r2SCAN+U gives triclinic BaF8Sn2V (P-1, no. 2) a √⟨u²⟩ per Cartesian component for Ba at 0 K of 0.043 Å, a √⟨u²⟩ per Cartesian component for Sn at 0 K of 0.041 Å, a √⟨u²⟩ per Cartesian component for V at 0 K of 0.044 Å and a √⟨u²⟩ per Cartesian component for F at 0 K of 0.070 Å.